Computed values

[r2SCAN meta-GGA] alpha-SnO in P4/nmm, interstitial H next to interstitial H, charge 0, C4v symmetry: H–H bond length at the defect = 0.753 Å, total spin magnetic moment = 0 Bohr magnetons